At the HSE06 hybrid DFT level, arsenic on the gallium site near the HfO2/GaAs(110) interface (1.1 Å into the GaAs from interface 2, the lower (110) face of GaAs against HfO2, at a site bonded to 3 As + 1 O, Fermi level at the VBM of GaAs, against grey As and α-Ga) (remark: one site in one model; a hybrid's energy for a metal is a doubtful reference; not checked against measurements) shows a formation energy (q = +2) of 2.06 eV, a formation energy (q = +1) of 2.32 eV and a formation energy (q = 0) of 2.21 eV.
According to HSE06 hybrid DFT, interstitial carbon close to the interface of nitridated SiO2 on the polar faces of 4H-SiC (0.6 Å into the amorphous SiO2 from interface 2, the C face, (000-1), of 4H-SiC against nitrided SiO2, bonded to 2 C at charge +2, bonded to 1 C + 3 Si at charge -2, Fermi level at the VBM of 4H-SiC, against graphite) (remark: one site in one model; includes a wider rearrangement of the stack; its rebonding leaves an atom further out short of a bond; the defect moves or rebonds away from this site; not converged with the cell's size; not checked against measurements) has a formation energy (q = 0) of 0.99 eV.
According to r²SCAN+rVV10//rev-vdW-DF2, CH2NC(ads) on RuAl(110) with Al/Ru termination (remark: the same calculation in rev-vdW-DF2 missed its lab check; the slab's lower magnetic state isn't used) has a formation energy (gas-phase references: CH4, NH3, H2) of 3.15 eV.
At the RPBE//rev-vdW-DF2 level, Cp adsorbed on Ni/Si-terminated NiSi(111) precovered with 10.4 O per nm² (slab cell with a surface area of 1.16 nm²) (remark: the same calculation in rev-vdW-DF2 missed its lab check on clean surfaces; the layer has a lower arrangement that the search missed; the search may have missed a lower arrangement of the layer; may include a further rebuilding of the surface) shows an energy of formation from CH4(g) and H2(g) of 7.57 eV and a change in adsorption energy relative to the clean surface (positive = weaker binding) of 1.64 eV.
At the optB88-vdW//rev-vdW-DF2 level, CHCHCHCHCCH2C adsorbed on the Ir (100) facet (remark: the same calculation in rev-vdW-DF2 missed its lab check) shows an energy of formation from CH4(g) and H2(g) of 5.36 eV.
According to RPBE//rev-vdW-DF2, TiI adsorbed on the Al-terminated (110) face of Al3Ti after preadsorption of 5.7 Al(CH3) species per nm² (slab cell with a surface area of 1.4 nm²) (remark: the same calculation in rev-vdW-DF2 missed its lab check on clean surfaces; the layer rearranges into a lower form than its reference; the search may have missed a lower arrangement of the layer) has a formation energy, ΔE_form, using solid Ti, HI gas and H2 gas as references of -1.36 eV and a change in adsorption energy relative to the clean surface (positive = weaker binding) of 0.13 eV.
At the r2SCAN meta-GGA level, interstitial H near the interfaces of the Si(001)/SiO2/HfO2 stack (1.3 Å into the amorphous SiO2 from interface 1, the upper (001) face of Si against SiO2, bonded to 1 Si at charge +1, bonded to 1 Si at charge -1, Fermi level at the VBM of Si, against H2 molecules) (remark: one site in one model; its rebonding leaves an atom further out short of a bond; not converged with the cell's size; not checked against measurements) shows a formation energy (q = +1) of 0.87 eV.
According to optB88-vdW//rev-vdW-DF2, the SiH2CH3 adsorbate on the silicon-terminated (10-12) face of TaSi2 already covered by 11.8 additional silicon atoms per square nanometer (slab cell with a surface area of 1.53 nm²) (remark: the same calculation in rev-vdW-DF2 missed its lab check on clean surfaces) has a formation energy (gas-phase references: CH4, SiH4, H2) of -0.74 eV and a change in adsorption energy relative to the clean surface (positive = weaker binding) of -0.12 eV.
At the RPBE//rev-vdW-DF2 level, atomic O adsorbed on Mo(321) precovered with 9.0 CO per nm² (1.11 nm² cell) (remark: the same calculation in rev-vdW-DF2 missed its lab check on clean surfaces; the layer rearranges into a higher form than its reference, and a lower one may exist; the layer has a lower arrangement that the search missed; the search may have missed a lower arrangement of the layer) shows an energy of formation from H2O(g) and H2(g) of -0.13 eV.
At the RPBE//rev-vdW-DF2 level, CH2NCH2 adsorbed on the Al/Cu-terminated (001) surface of η2-CuAl, indexed with b < c < a (remark: the same calculation in rev-vdW-DF2 missed its lab check) shows a formation energy (gas-phase references: CH4, NH3, H2) of 2.49 eV.
At the rev-vdW-DF2 level, SiHI2 adsorbed on Si-terminated C54-TiSi2(111) precovered with 3.9 (Cp) per nm² (1.82 nm² cell) (remark: this method missed its lab check on clean surfaces; the layer rearranges into a higher form than its reference, and a lower one may exist; an adsorbed state may be short-lived; the layer has a lower arrangement that the search missed) shows a formation energy (gas-phase references: HI, SiH4, H2) of -1.16 eV.
According to HISS, the F_O defect in a-In-Zn-O (In/Zn = 2/1) (site: O, original coordination: 2 Zn (1.89, 1.98 Å) + 2 In (2.15, 2.18 Å), Fermi level: CBM, reference states: ½F2 and ½O2) (remark: a learned potential made the glass; not checked against measurements; one site in one model; includes a lasting rearrangement of the glass) has a defect formation energy, q = +1 of -1.06 eV.
According to HSE06 hybrid DFT, near-interface Zn_Si in an a-SiO2/a-InGaZnO4 stack (1.0 Å into the amorphous SiO2 from interface 1, at a site bonded to 4 O, Fermi level at the VBM of amorphous InGaZnO4, against hcp Zn and Si) (remark: one site in one model; a hybrid's energy for a metal is a doubtful reference; not checked against measurements) has a formation energy (q = -1) of 9.98 eV.
At the HSE06 hybrid DFT level, an In vacancy near the interface of Al2O3 on cation-terminated In0.5Ga0.5As(001) (3.3 Å into the In0.5Ga0.5As from interface 2, the lower cation-terminated (001) face of In0.5Ga0.5As against Al2O3, at a site bonded to 4 As, Fermi level at the VBM of In0.5Ga0.5As, against tetragonal In) (remark: one site in one model; includes a wider rearrangement of the stack; the defect moves or rebonds away from this site; a hybrid's energy for a metal is a doubtful reference; not checked against measurements) shows a formation energy (q = 0) of 2.58 eV and a formation energy (q = -1) of 2.38 eV.
At the HSE06 hybrid DFT level, H interstitial in 1:1:1 (In:Sn:Zn) amorphous In-Sn-Zn oxide (O of the OH group coordinated to 2 In + 1 Sn, avg. of 3 sites, εF at CBM, vs. 1/2 H2) (remark: a learned potential made the glass; not checked against measurements) shows a defect formation energy, q = +1 of -1.04 eV.
According to HSE06 hybrid DFT, nitrogen on the oxygen site near the Al2O3/Al0.25Ga0.75N(0001) interface (1.0 Å into the amorphous Al2O3 from interface 1, the Ga face, (0001), of Al0.25Ga0.75N against Al2O3, at a site bonded to 2 Al + 1 Ga, Fermi level at the VBM of Al0.25Ga0.75N, against N2 molecules and O2 molecules) (remark: one site in one model; not converged with the cell's size; not checked against measurements) has a formation energy (q = +1) of 3.83 eV.
According to r2SCAN meta-GGA, an O vacancy near the interface of amorphous Al2O3 on amorphous SiO2 (4.7 Å into the amorphous SiO2 from interface 1, at a site bonded to 2 Si, Fermi level at the VBM of amorphous Al2O3, against O2 molecules) (remark: one site in one model; its rebonding leaves an atom further out short of a bond; not checked against measurements) has a formation energy (q = +2) of 2.80 eV.
At the r2SCAN meta-GGA level, a-Ga-Zn-O (Ga:Zn = 1:2) containing an Cl_i defect (for EF at the CB minimum and ½Cl2 as the reservoir, at the position where Cl settles at charge -1 as chloride, with bond distances to Zn of 2.35, 2.42 and 2.55 Å) (remark: a learned potential made the glass; not checked against measurements; one site in one model) shows a defect formation energy, q = -1 of -1.86 eV.
According to r2SCAN meta-GGA, interstitial O near the interface of SiO2 on the polar faces of GaN (3.0 Å into the GaN from interface 1, the Ga face, (0001), of GaN against SiO2, bonded to 4 Ga at charge +2, bonded to 3 Ga + 1 N at charge 0, Fermi level at the VBM of GaN, against O2 molecules) (remark: one site in one model; not checked against measurements) has a formation energy (q = 0) of 1.37 eV.
At the HSE06 hybrid DFT level, H interstitial defect in the vicinity of the orthorhombic HfO2(100)/a-SiO2 interface (6.4 Å into the amorphous SiO2 from interface 1, bonded to 1 O at charge +1, bonded to 1 Si at charge -1, Fermi level at the VBM of orthorhombic HfO2, against H2 molecules) (remark: one site in one model; the H stays a proton, with its electrons on the stack's own atoms; not checked against measurements) shows a formation energy (q = 0) of 2.28 eV.
According to rev-vdW-DF2, CH3CHOH on the (0001) surface of ruthenium precovered with 5.9 chlorine atoms per nm² (slab cell with a surface area of 1.02 nm²) (remark: this method missed its lab check on clean surfaces) has a formation energy (gas-phase references: CH4, H2O, H2) of 1.41 eV and a change in adsorption energy relative to the clean surface (positive = weaker binding) of 0.18 eV.
At the optB88-vdW//rev-vdW-DF2 level, Ir(C2H4)2Cp adsorbed on Si-terminated IrSi(011) (axes b < a < c) (remark: the same calculation in rev-vdW-DF2 missed its lab check) shows a formation energy (against Ir(C2H4)2Cp(g)) of -1.68 eV.
According to r²SCAN+rVV10//rev-vdW-DF2, Si-terminated HfSi(210) (lattice constants b < c < a) with adsorbed CHCHCCHC (remark: the same calculation in rev-vdW-DF2 missed its lab check) has an energy of formation from CH4(g) and H2(g) of 6.22 eV.
At the RPBE//rev-vdW-DF2 level, atomic H adsorbed on Si-terminated MnP-type RhSi(011) (axes b < a < c) precovered with 8.8 Cl per nm² (1.58 nm² cell) (remark: the same calculation in rev-vdW-DF2 missed its lab check on clean surfaces) shows a ΔE_form, H2(g) reference of -0.15 eV and a change in adsorption energy relative to the clean surface (positive = weaker binding) of 0.08 eV.
According to r2SCAN meta-GGA, a silicon vacancy close to the Si(001)/Si2N2O interface (at a depth of 5.0 Å in the Si from interface 2, site bound to 4 Si, Fermi energy at the Si valence band edge, Si as reference state) (remark: one site in one model; a nearby site is lower; a lower state of another sort isn't counted; not checked against measurements) has a formation energy (q = -1) of 3.80 eV.
At the HISS level, a silicon vacancy close to the Si(001)/Al2O3 interface (8.6 Å into the Si from interface 2, the lower (001) face of Si against Al2O3, at a site bonded to 4 Si, Fermi level at the VBM of Si, against Si) (remark: one site in one model; not converged with the cell's size; not checked against measurements) shows a formation energy (q = -3) of 8.59 eV.
According to r2SCAN meta-GGA, interstitial O in amorphous In-Zn oxide (In:Zn = 5:1) (at a site where it rests at charge 0 as a peroxide ion, with O bonded to Zn at 1.95 Å, In at 2.36 Å, and O bonded to Zn at 2.12 Å, In at 2.15 Å, Fermi level at the conduction band minimum, against ½O2) (remark: a learned potential made the glass; not checked against measurements, and a related check on crystals missed; a single hole may be bound too weakly; one site in one model; includes a lasting rearrangement of the glass) has a defect formation energy, q = -1 of 0.09 eV.
At the r²SCAN+rVV10//rev-vdW-DF2 level, AlH(CH3) adsorbed on Ta-precovered (17.9 nm⁻²) Al-terminated Al3Ta(110) (slab cell with a surface area of 1.4 nm²) (remark: the same calculation in rev-vdW-DF2 missed its lab check on clean surfaces; an adsorbed state may be short-lived) shows a formation energy relative to Al(s) and CH4(g) of -2.08 eV and a change in adsorption energy relative to the clean surface (positive = weaker binding) of -2.09 eV.
According to HSE06 hybrid DFT, an O vacancy defect near the interface of an amorphous SiO2 film with a β-Ga2O3(-201) substrate (1.2 Å into the β-Ga2O3 from interface 2, at a site bonded to 3 Ga + 1 Si, Fermi level at the VBM of β-Ga2O3, against O2 molecules) (remark: one site in one model; not checked against measurements) has a formation energy (q = +1) of 3.00 eV and a formation energy (q = 0) of 5.83 eV.
According to r²SCAN+rVV10//rev-vdW-DF2, CHCHCCH(O)CH2CH2CC adsorbed on the Rh (100) facet (remark: the same calculation in rev-vdW-DF2 missed its lab check) has a formation energy (gas-phase references: CH4, H2O, H2) of 7.25 eV.
According to optB88-vdW//rev-vdW-DF2, WCl* on Si-terminated tetragonal WSi2(112) with I* preadsorbed at 4.8 nm⁻² (slab cell with a surface area of 1.24 nm²) (remark: the same calculation in rev-vdW-DF2 missed its lab check on clean surfaces) has a formation energy, ΔE_form, using solid W, HCl gas and H2 gas as references of -0.33 eV and a change in adsorption energy relative to the clean surface (positive = weaker binding) of 0.78 eV.
According to RPBE//rev-vdW-DF2, Cp adsorbed on Co/Si-terminated CoSi(100) precovered with 15.4 Si per nm² (slab cell with a surface area of 1.17 nm²) (remark: the same calculation in rev-vdW-DF2 missed its lab check on clean surfaces) has an energy of formation from CH4(g) and H2(g) of 5.99 eV and a change in adsorption energy relative to the clean surface (positive = weaker binding) of -0.37 eV.